Crystal  Space group  System  Theory  Result
rutile VO2  P42/mnm  +3% uniaxial strain along [100]  PET-OMat-S (machine-learned potential)  ΔE vs. the undeformed cell 5.215 meV atom⁻¹; uniaxial stress (tension positive) 5.500 GPa
diaboleite (H4Pb2CuO4Cl2)  -  (001) biaxial strain, ε = +1%  CHGNet 0.3.0 (machine-learned potential)  ΔE vs. the undeformed cell 0.568 meV atom⁻¹; direction-averaged in-plane stress σ_ip (positive for tension) 0.540 GPa